## PdFe3(311) surface (Fm-3m)
DFT-r2SCAN results
surface energy: 2.19 J/m2